Calculated properties

We ran r²SCAN on Ni$_3$SnP$_2$ (nickel tin phosphide) (space group Cmc2$_1$, #36) and found that its ε$_d$ of occupied Ni states is -2.88 eV.